DFT results

At the PET-OMAD-S (machine-learned potential) level, Y<sub>4</sub>Sn<sub>3</sub>Si<sub>5</sub> (yttrium tin silicide) [No. 5] shows a bulk modulus of 69 GPa. At the r2SCAN level, intermetallic NbAg<sub>3</sub> [No. 225] shows a bulk modulus of 140 GPa. According to PET-OMat-S (machine-learned potential), intermetallic CaCu<sub>2</sub>In [No. 51] has a bulk modulus of 56 GPa. According to rev-vdW-DF2, In2TeS [Cm] has a bulk modulus of 25 GPa. According to MACE-MPA-0 (machine-learned potential), Co2Ga2Ge [P-3m1] has a bulk modulus of 137 GPa. At the SevenNet-0 (machine-learned potential) level, YTiF<sub>6</sub> (yttrium titanium fluoride) [No. 225] shows a bulk modulus of 79 GPa. At the Stillinger-Weber (force field) level, Cd<sub>2</sub>Zn<sub>3</sub>Hg<sub>3</sub>S<sub>6</sub>Se<sub>2</sub> [No. 1] shows a bulk modulus of 68 GPa. At the PET-MAD-S 1.6 (machine-learned potential) level, Au4Ag3In2 [C2/m] shows a bulk modulus of 84 GPa. According to PBEsol, intermetallic FeRhCo<sub>2</sub> [No. 119] has a bulk modulus of 177 GPa. At the PET-OMat-S (machine-learned potential) level, Mg2Y3Au3Zn [Amm2] shows a bulk modulus of 70 GPa. At the r2SCAN level, GdPd<sub>2</sub>GaSi<sub>2</sub> (gadolinium palladium gallium silicide) [No. 65] shows a bulk modulus of 134 GPa. According to r2SCAN, Cd<sub>3</sub>Al<sub>2</sub>GaBi<sub>3</sub>Te<sub>3</sub> [No. 8] has a bulk modulus of 41 GPa. At the PET-OMAD-S+D3(BJ) (machine-learned potential) level, Cd<sub>4</sub>S<sub>3</sub>Te [No. 8] shows a bulk modulus of 58 GPa. At the rVV10 level, ZrTeS<sub>4</sub> [No. 10] shows a bulk modulus of 36 GPa. According to MACE-MPA-0+D3(BJ) (machine-learned potential), Mg<sub>2</sub>Cd<sub>2</sub>HgSeTe<sub>4</sub> [No. 8] has a bulk modulus of 39 GPa. According to MACE-MPA-0 (machine-learned potential), intermetallic Ru<sub>3</sub>CoNiAl<sub>5</sub> [No. 99] has a bulk modulus of 182 GPa. At the PBEsol level, Sn2Ge3C [P3m1] shows a bulk modulus of 71 GPa. According to MACE-MPA-0+D3(BJ) (machine-learned potential), HgAsP [No. 160] has a bulk modulus of 24 GPa. At the HSE06 level, intermetallic BaMg [No. 51] shows a bulk modulus of 16 GPa. According to PET-MAD-S 1.6 (machine-learned potential), Rb2CaBr4 [C2/m] has a bulk modulus of 16 GPa. At the GAM level, ScAsO4 [Cmcm] shows a bulk modulus of 79 GPa. At the PET-OMat-S (machine-learned potential) level, intermetallic Ta<sub>3</sub>VW<sub>2</sub> [No. 123] shows a bulk modulus of 213 GPa. According to PBEsol, La<sub>4</sub>CoBiSb (lanthanum cobalt bismuth antimonide) [No. 38] has a bulk modulus of 52 GPa. According to PBEsol, intermetallic Fe<sub>6</sub>MnCo<sub>2</sub> [No. 148] has a bulk modulus of 213 GPa. At the GFN1-xTB (tight binding) level, SnGeSi<sub>4</sub>N<sub>8</sub> [No. 6] shows a bulk modulus of 140 GPa. According to PET-OMat-S (machine-learned potential), Cd<sub>5</sub>Hg<sub>3</sub>Te<sub>8</sub> (cadmium mercury telluride) [No. 81] has a bulk modulus of 33 GPa. At the PBEsol level, intermetallic Mg<sub>6</sub>AuBi<sub>2</sub> [No. 189] shows a bulk modulus of 48 GPa. According to MACE-MPA-0 (machine-learned potential), Fe<sub>4</sub>AsP<sub>3</sub>Se<sub>4</sub> [No. 1] has a bulk modulus of 144 GPa. At the PET-OMat-S (machine-learned potential) level, intermetallic RuCd<sub>6</sub> [No. 225] shows a bulk modulus of 76 GPa. At the PET-MAD-S 1.6 (machine-learned potential) level, Ba<sub>2</sub>N<sub>2</sub>F [No. 15] shows a bulk modulus of 28 GPa. According to SevenNet-0+D3(BJ) (machine-learned potential), SnSi<sub>5</sub>C<sub>6</sub> [No. 146] has a bulk modulus of 214 GPa. At the LDA level, Sr3NBi [Pm-3m] shows a bulk modulus of 54 GPa.